LDA (VWN) predicts that CrAu₄ (I4/m) (↑↑↓ spin order) has a net magnetization of 0.2 μB per atom.
r²SCAN predicts that AlB2 (P6/mmm) (+1.2% shear strain between [11-20] and [1-100]) has a theoretical Eg of 0.0 eV.
HSE06 predicts that GaSe2 (P1) (+0.8% uniaxial strain along [100]) has a d_max from Se to its first coordination shell of 2.503 Å.
PBEsol+DMFT gives HfV3O6 (R-3) a largest long-lived d-shell local moment in the paramagnetic state of 0.070 Bohr magnetons and a largest instantaneous d-shell magnetic moment of 1.621 Bohr magnetons.
EAM (force field) predicts that Fe₃Pt₂Pd₃ (P4̄m2) has a volume per atom of 13 Å^3/atom.
SOGGA11 gives Ba₂Pt₂Au₂BiAsSb₂ (Pm) an electronic density of states near the Fermi level (within about 0.2 eV) of 0.327 states/eV per atom.
HSE06 gives Y₄Au₂ZnGa (R3̄m) a theoretical Eg of 0.0 eV.
PET-OMat-S (machine-learned potential) gives Ti₃NbCu₂ (P4/mmm) a volume per atom of 16 Å^3/atom.
r²SCAN gives CaIn₄As₂ (C2/m) a volumetric mass density of 5.960 g/cm³, a mean nearest-neighbour distance of 2.841 Å, a unit-cell edge length a of 12.04 Å, a b-axis lattice constant of 3.914 Å, a cell length c of 9.016 Å and an angle β between the conventional lattice vectors a and c of 121.6 degrees.
LDA predicts that ZrSn2Te6 (P-3m1) has an electronic density of states near the Fermi level (within about 0.2 eV) of 0.411 states/eV per atom.
r2SCAN+D3(BJ)-ATM predicts that C₁₀H₈N₂S₂ (P2₁/c) (at 3 gigapascals) (remark: doubtful) has a harmonic mean of the directional hole effective masses of 1.298 m_e.
LDA predicts that ScTaO4 (P21) has an electron effective mass of 2.02 m_e.
HSE06+D3(BJ) gives CH3N3O2Se (P-1) (at 4 GPa) a theoretical direct gap Eg,dir of 5.007 eV.
HSE06 gives BaRhO₆Br (P312) a theoretical Eg of 1.9 eV.
PET-MAD-S 1.6 (machine-learned potential) gives Cd2ZnS2Se (P3m1) (at 3 GPa) a minimum optical phonon frequency ω_min at the Γ point (imaginary modes negative) of 28.07 cm-1.
HSE06 predicts that molybdenum diarsenide (MoAs₂) (Cmc2₁) (at 6 gigapascals) has an electronic density of states near the Fermi level (within about 0.2 eV) of 0.089 states/eV per atom.
HSE06+D3 gives La2Bi2O4I3Br (I4mm) a volume per atom of 25 Å^3/atom.
WC predicts that RhNi7 (Fm-3m) has a net magnetization of 0.6 μB per atom.
PET-OMat-S (machine-learned potential) predicts that U₂Cu₄Bi₅ (I4/mmm) (remark: not the ground state) has a volume per atom of 24 Å^3/atom.
r2SCAN0 gives Cd₆Hg₂Se₅Te₃ (P3m1) a theoretical direct gap Eg,dir of 1.154 eV.
r²SCAN gives Cs₆BiSbSe₆ (R3m) (in the unit cell of Cs₆BiSbTe₆) a strong optical absorption onset E_onset at 10 μm⁻¹ of 2.698 eV, an optical reflectance for 589 nm light of 15.80 %, an optical constant n at 589 nm of 2.320, a k (589 nm) of 0.004, an optical constant n at 193 nm of 1.591 and a k (193 nm) of 1.377.
GAM predicts that CaPdAl₂Ge (I4mm) has a volume per atom of 19 Å^3/atom.
r²SCAN gives monoclinic aluminum niobate (C2/m) (+0.75% uniaxial deformation along [010]) a volume per atom of 12 Å^3/atom.
In experiments on unstrained SiC (6H, P63mc), the band gap is 3.0 eV (indirect). PBEsol gives 21H-silicon carbide (+1% biaxial strain parallel to (0001)) a theoretical Eg of 1.5 eV.